DFT results

We ran HSE06 ΔSCF on r2SCAN+rVV10 geometries on a surface O atom (bonded to H and 3 Zr; donating an H bond to O; 1.3 Å below the adsorbate-free surface's top heavy atom) beside reacted tBuCOOH (split into C5H9O2 (on Zr) and H (on O)) on hydroxyl-covered monoclinic ZrO2(-111) with a bridging OH density of 4.5 × 10¹⁴ cm⁻² (coverage 0.75 per nm²) (remark: its lab check passed, but had no case like this; other products may be lower) and found that its O 1s XPS peak position on a binding-energy scale zeroed at the adsorbate-free surface's vacuum level and calibrated with one measured line is 536.17 eV and its O 1s relative binding energy (substrate line set to zero) is 1.54 eV.
When Ba-doped m-ZrO2 (P21/c), 6.25 cat% Ba, with 3.12% compensating O vacancies (stress-free, one quasi-random Zr30Ba2O62 cell) is calculated with PBEsol (remark: not checked against measurements), the mean high-frequency relative permittivity is 5.26.
When the nitrogen-on-oxygen substitutional defect in amorphous indium-gallium-zinc oxide (In:Ga:Zn molar ratio of 3:1:2) is calculated with r2SCAN (remark: a learned potential made the glass; not checked against measurements, and a related check on crystals missed; the sites that gave a value needn't be typical), the σ(ΔE_rxn) over sites for filling V_O from ½N2 (q = 0 → -1, E_F = E_C) is 0.32 eV and the σ(ΔE_rxn) over sites for filling V_O from ½N2 (q = +2 → -1, E_F = E_C) is 0.89 eV.
When the band of the rock of SiH3 bonded to Ge (4 modes per cell) at the reacting site after the step Si2H6(g) → SiH3* + SiH3* (at the two atoms of one dimer (bare Ge and bare Ge)) on Ge(001)-(2×1):H surface (termination intact outside the sites involved) (2.6 nm² cell) is calculated with PBEsol (remark: not checked against measurements; the product may have lower forms; rough, from few k-points), the in-plane infrared intensity I_x + I_y per cell is 78 km/mol.
When HF2⁻-mediated In–O bond scission in the In2O3 model cluster InF2(H2O)-OIn(OH)2(H2O) in water (3 further explicit waters, etchant at 1 mol/L, a path on which the metal first binds the new group) is calculated with ωB97M-V/SMD//B3LYP-D4 (remark: this method missed its lab check; includes the metal's uptake of water; the metal may hold too few waters; forms with a further bridge, which can be much lower, were left out), the Gibbs free energy of the product complex relative to the separated reactants at 25 °C is -57.5 kJ mol⁻¹.
When beryllium incorporated on the silicon sublattice in zinc-blende Ge0.5Si0.5 is calculated with r2SCAN with HSE06 band edges (remark: a further charge may be stable), the highest stable charge q is 0.00 e and the lowest charge state that is stable is -2 e.
We ran PBEsol on HSE06 geometries on antimony incorporated on the aluminum sublattice in corundum (aluminum oxide) (charge +1, spin 1/2, about C3 symmetry, nucleus: Al with 6 O at 1.81 to 1.98 Å, 2.93 Å from the atom with the most spin, mean of 3 alike) (remark: this charge is never the stable one; the isotropic part lacks core polarization) and found that its ²⁷Al isotropic hyperfine coupling constant is -3.48 MHz and its b(²⁷Al) = (A_∥ − A_iso)/2 is 0.35 MHz.
When an O atom (bonded to 3 In and 1 Zn; 2.62 Å from the defect) at an O vacancy holding two H (charge +2; as one H on metal and a hydroxyl; the missing O was bonded to 3 In and 1 Ga; nearest metals Ga at 1.8 Å, In at 2.3 Å, In at 2.3 Å, In at 2.3 Å and In at 3.5 Å) in amorphous In-Ga-Zn-O (In:Ga:Zn = 5:1:3) is calculated with HSE06 on r2SCAN geometries (remark: such values missed their lab check; a learned potential made the glass), the ¹⁷O QCC (C_Q) is -3.31 MHz.
We ran ωB97M-V//ωB97X-D3(BJ) on gaseous SiI(OMe)2 (name: iododimethoxosilicon) and found that its I 5p character of the added electron's orbital in the geometry-optimised anion is 34 %, its Si 3p character of the added electron's orbital in the geometry-optimised anion is 28 %, its Si 3s character of the added electron's orbital in the geometry-optimised anion is 23 %, its O 2p character of the added electron's orbital in the geometry-optimised anion is 9 % and its √⟨r²⟩ of the excess-electron orbital at the anion's equilibrium structure is 2.2 Å.
We ran a collision-limit estimate on ωB97M(2)//PBE0-D3(BJ) on the gas-phase reaction SnHEt3 → SnEt3 + H (remark: not checked against measurements) and found that its log10 k_∞ (s⁻¹), upper bound, 200 °C is -18.8, its log10 k_∞ (s⁻¹), upper bound, 300 °C is -12.7 and its log10 k_∞ (s⁻¹), upper bound, 400 °C is -8.4.
We ran r2SCAN on the 13 O atoms (those within 4 Å of the defect) at an O vacancy (charge 0; the missing O was bonded to 2 In and 2 Zn; nearest metals Zn at 1.5 Å, Zn at 1.9 Å, In at 1.9 Å, In at 2.4 Å and Ga at 3.5 Å) in InGaZnO4 quenched into the amorphous state at 270 K ps⁻¹ (remark: not checked against measurements; a learned potential made the glass) and found that its mean O 1s ΔBE (initial state, same atoms, defective minus defect-free) is 0.03 eV.
We ran r2SCAN-D4//ωB97X-D3(BJ) on the gas-phase ion-pair dissociation e⁻ + HfCl2 → HfCl⁺ + Cl⁻ + e⁻ (remark: not checked against measurements) and found that its thermochemical onset at 0 K is 8.66 eV.
When silver incorporated on the hafnium sublattice in ordered Hf0.5Zr0.5O2 (space group Pc) (polar orthorhombic phase, Hf and Zr in alternate (001) planes, charge -3, atom: O with 2 Zr at 2.09 to 2.11 Å, 1 Hf at 2.15 Å and 1 Ag at 2.32 Å, 2.3 Å from the defect) is calculated with r2SCAN ΔSCF (remark: such values missed their lab check), the O 1s binding energy shift with respect to the corresponding site in the pristine bulk is -0.99 eV, the O 1s core-level binding energy shift relative to the average over O sites in the perfect crystal is -0.78 eV, the O 1s initial-state CLS vs. the equivalent site in defect-free bulk is -0.85 eV and the screening contribution to the O 1s binding-energy shift with respect to the corresponding site in the pristine crystal is -0.14 eV.
We ran r2SCAN+rVV10 on rescaled rev-vdW-DF2 geometries on a substitutional Rh impurity at a lattice site 4.4 Å beneath the (110) surface of Mo (remark: the same calculation in rev-vdW-DF2 missed its lab check on pure metals) and found that its E_sub (Rh replacing Mo, solid Rh and Mo as references) is 0.59 eV.
We ran HSE06 on interstitial Ca in diamond cubic Si (space group Fd-3m) (in the lowest form on its migration path) (remark: the same calculation in r2SCAN missed its lab check) and found that its charge-state +2 relaxation volume, Fermi level pinned to the valence band edge is 24.0 Å3 and its relaxation volume (charge state +2, electron reservoir at the CBM) is 18.3 Å3.
We ran r2SCAN+rVV10 on amorphous HfO2 after Br-for-OH substitution at 3.3 nm⁻², from an initial OH coverage of 6.7 nm⁻² (1.20 nm² cell) (remark: a rebuilt layer, which a real surface needn't reach; from a provisional projection; one patch of a glass that a learned potential made) and found that its baseline mean ICOHP per surviving Hf–O back bond, prior to modification, surface Hf that goes on to bond 1 added Br is -4.40 eV and its final-state average ICOHP of the unbroken back bonds to O of surface Hf atoms having 1 added Br neighbors is -4.42 eV.